DFT results

r2SCAN+rVV10 gives laurionite-type barium hydroxide iodide a bulk modulus of 25 GPa.
In experiments on Ga2S3 (α, monoclinic, Cc), the optical gap is 3.44 eV. DFT-HSE06 gives gallium(III) sulfide (I41md, #109) a calculated direct band gap of 3.69 eV.
DFT-HSE06 gives BaSr2ONF (Pnma, #62) a V/N of 19.4 Å³/atom.
r2SCAN+rVV10 gives indium arsenate (Pnma, #62) a bulk modulus of 86 GPa.
DFT-r2SCAN gives TiW7 (P4/mmm, #123) a D_calc of 17.50 g cm⁻³, a formation energy ΔEcp relative to the most competing phases of 0 meV atom⁻¹, a cohesive energy Ec of 7.62 eV/atom and a DOS(EF) of 0.35 per eV per atom.
r2SCAN+rVV10 predicts that SrMgTe2 (P21/c, #14) has a V/N of 34.8 Å³/atom.
DFT-r2SCAN gives Al12O17 (Cm, #8) a D_calc of 3.19 g cm⁻³ and a cohesive energy Ec of 6.27 eV/atom.
DFT-PBEsol predicts that Rh4Ga3Sn (P4/mmm, #123) has a total magnetic moment per atom of 0.00 μ_B/atom.
DFT-r2SCAN gives L21 Co2TaSi a total magnetic moment per atom of 0.73 μ_B/atom.
r2SCAN+U gives Ca4Ni3V(P2O7)4 (P1, #1) a formation energy of -2.65 eV/atom.
HSE06, as a correction to r2SCAN+rVV10 predicts that the (11-1) surface of LiBiIn4Al4F30 (P-1) (remark: about 0.4 eV more on a face of like energy) has an IP_HSE06 of 11.26 eV and a HSE06 electron affinity of 7.30 eV.
r2SCAN+rVV10 gives K2CuAlF6 (I4/mmm) a V/N of 13.1 Å³/atom.
DFT-r2SCAN predicts that CrNb4S4 (I4/m, #87) has a formation energy of -0.92 eV/atom.
DFT-r2SCAN predicts that LiAg24Ca7F48 (Cmm2, #35) (remark: the magnetic order is undecided) has a maximum on-site magnetic moment of 0.46 μ_B, a magnetization of 0.01 T and an energy by which FM order is favored over the best competing order of -4 meV per magnetic atom.
DFT-r2SCAN predicts that HfIr5Ga2 (I4/mmm) has a G of 141 GPa and an elastic modulus of 361 GPa.
r2SCAN+rVV10 gives SrSc2Sn2Se(001) (Pmmn, #59) an E_surf of 0.52 J/m2.
r2SCAN+rVV10 predicts that RbY21Ni14Si14Cl14 (P-3, #147) has a calculated band gap Eg of 0.00 eV.
a search for surface states (r2SCAN) predicts that BeGaAl2GeN5 (Cmc21, #36) (face: (0 1 0), atoms: as cut) has a calculated portion of the bandgap spanned by surface states of 0.33 eV, a calculated in-gap extent of occupied surface states above the bulk VBM of 0.22 eV and a calculated extent of unoccupied surface states into the band gap of 0.11 eV.
Boltzmann equation in r2SCAN, with K's mass set to 133 gives KHf2N3 (I4/mmm, #139) (temperature: 300, mass of: K, mass: 133.0) a directionally averaged κL at 300 K from the r2SCAN phonon BTE with one element's mass altered of 20.63 W/m-K, a lattice thermal conductivity along the most conductive direction at 300 K (BTE, r2SCAN, atomic mass of one element changed) of 21.09 W/m-K, a κ_lat along the lowest-conductivity axis (T = 300 K, BTE, r²SCAN, mass of one atomic species changed) of 19.73 W/m-K, a κ_lat anisotropy ratio (max/min) at 300 K from the r2SCAN phonon BTE with mass substitution on a single element of 1.07, a direction-averaged κL at 300 K without isotope scattering (r2SCAN phonon BTE, modified atomic mass for one element) of 20.97 W/m-K and a mean phonon Γ/ω at 300 K (r2SCAN BTE, atomic mass of one species altered) of 1.00 %.
DFT-HSE06 gives SrCaMgSi2O7 (Cmm2) a calculated band gap Eg of 6.29 eV.
DFT (LDA) gives the (100) surface of ZrIrHg (Cmcm) a WF of 4.60 eV.
When Bi2O3 (β, tetragonal, P-421c) is measured, the band gap is 2.58 eV. DFT-HSE06 predicts that bismuth oxide (C2, #5) has a calculated direct band gap of 3.61 eV.
DFT-r2SCAN gives NaGaTe2 (I-42d, #122) a D_calc of 4.27 g cm⁻³, a formation energy ΔEcp relative to the most competing phases of 5 meV atom⁻¹ and a cohesive energy Ec of 2.83 eV/atom.
r2SCAN+rVV10 predicts that Ni3CoTe8 (P-3m1) has a V/N of 22.6 Å³/atom.